DFT results

Q: What does DFT (r2SCAN) give for Pu6P5Cl (C2/m)?
A: The number of electrons in occupied 6d states per Pu atom is 2.2, the plutonium 6d band centre (filled states only, Fermi level at zero) is -3.39 eV, the number of electrons in occupied 5f states per Pu atom is 5.3, the plutonium 5f band centre (filled states only, Fermi level at zero) is -1.11 eV, the number of electrons in occupied 3p states per P atom is 3.5 and the phosphorus 3p band centre (filled states only, Fermi level at zero) is -2.54 eV.

Task: estimate the r²SCAN+rVV10 result for Cs₂TcBrCl₅ (No. 107).
Answer: number of electrons in occupied 3p states per Cl atom 5.5 and occupied Cl 3p band center relative to the valence band maximum -1.93 eV

Task: estimate the DFT (r2SCAN) result for ZnNbO₃F (No. 12).
Answer: number of electrons in occupied 3d states per Zn atom 9.9, occupied Zn 3d band center relative to the valence band maximum -3.86 eV, number of electrons in occupied 4d states per Nb atom 2.5, occupied Nb 4d band center relative to the valence band maximum -3.42 eV, number of electrons in occupied 2p states per O atom 4.9 and occupied O 2p band center relative to the valence band maximum -2.28 eV

Task: estimate the DFT (r2SCAN) result for SnMo₆Se₈ Chevrel phase.
Answer: number of electrons in occupied 5s states per Sn atom 1.9, tin 5s band centre (filled states only, Fermi level at zero) -6.31 eV, number of electrons in occupied 5p states per Sn atom 1.6, number of electrons in occupied 4d states per Mo atom 5.2, molybdenum 4d band centre (filled states only, Fermi level at zero) -2.40 eV and number of electrons in occupied 4p states per Se atom 4.4

Q: What does DFT (r2SCAN) give for Pd₃Ag₂As₂ (No. 12)?
A: The number of electrons in occupied 4p states per As atom is 3.5 and the arsenic 4p band centre (filled states only, Fermi level at zero) is -4.13 eV.

Q: What does DFT (r2SCAN) give for Au₂ZrGa (No. 139)?
A: The number of electrons in occupied 5d states per Au atom is 9.6, the gold 5d band centre (filled states only, Fermi level at zero) is -5.24 eV, the number of electrons in occupied 4d states per Zr atom is 3.1, the zirconium 4d band centre (filled states only, Fermi level at zero) is -2.91 eV, the number of electrons in occupied 4s states per Ga atom is 1.3 and the gallium 4s band centre (filled states only, Fermi level at zero) is -6.62 eV.

Q: What does r²SCAN+U give for K₄Mn₃F₁₂ (No. 141)?
A: The number of electrons in occupied 3p states per K atom is 6.0, the occupied K 3p band center relative to the valence band maximum is -12.34 eV, the number of electrons in occupied 3d states per Mn atom is 4.9, the occupied Mn 3d band center relative to the valence band maximum is -3.34 eV, the number of electrons in occupied 2p states per F atom is 5.7 and the occupied F 2p band center relative to the valence band maximum is -4.25 eV.

Q: What does r²SCAN+U give for Rb₃U₂O₇ (No. 63)?
A: The number of electrons in occupied 2p states per O atom is 4.7 and the occupied O 2p band center relative to the valence band maximum is -2.78 eV.

Q: What does DFT (r2SCAN) give for Zn₃Al₂ (No. 166)?
A: The number of electrons in occupied 3d states per Zn atom is 10, the zinc 3d band centre (filled states only, Fermi level at zero) is -7.96 eV, the number of electrons in occupied 3p states per Al atom is 2.7 and the aluminum 3p band centre (filled states only, Fermi level at zero) is -4.56 eV.

Task: estimate the DFT (r2SCAN) result for CaBePu₂N₄ (No. 63).
Answer: number of electrons in occupied 6d states per Pu atom 1.7, plutonium 6d band centre (filled states only, Fermi level at zero) -3.74 eV, number of electrons in occupied 5f states per Pu atom 5.0, plutonium 5f band centre (filled states only, Fermi level at zero) -1.53 eV, number of electrons in occupied 2p states per N atom 4.0 and nitrogen 2p band centre (filled states only, Fermi level at zero) -3.28 eV

Q: What does r²SCAN+rVV10 give for RhTe₂S₆ (No. 12)?
A: The number of electrons in occupied 4d states per Rh atom is 7.8, the rhodium 4d band centre (filled states only, Fermi level at zero) is -2.97 eV, the number of electrons in occupied 5s states per Te atom is 1.9, the tellurium 5s band centre (filled states only, Fermi level at zero) is -11.96 eV, the number of electrons in occupied 5p states per Te atom is 3.1 and the number of electrons in occupied 3p states per S atom is 4.4.

Q: What does DFT (r2SCAN) give for Zn7Ga4Al (P-3m1)?
A: The number of electrons in occupied 3p states per Al atom is 2.7 and the aluminum 3p band centre (filled states only, Fermi level at zero) is -4.52 eV.